Simulation summary

PbSnTe2 (space group P4/mmm), -2.25% biaxial strain in the (001) plane | r²SCAN | volume 32.2 Å³ per atom
C4H8N3O4As (space group P1), at 0.5 GPa | HSE06+D3(BJ) (remark: doubtful) | mean electron effective mass 4.19 electron masses